Computed values

formula, space group, case, theory, result
Ti2FeIr2PdAl2, P-4m2, -, TM, DOS near EF (about ±0.2 eV) 0.436 states/eV per atom; degree of spin polarisation around EF 32.86 %; largest atomic spin magnetic moment 0.787 μB
Y2W, No. 139, at 4 gigapascals, TM, DOS near EF (about ±0.2 eV) 1.379 states/eV per atom; avg. Fermi velocity vF 3.519 10⁵ m/s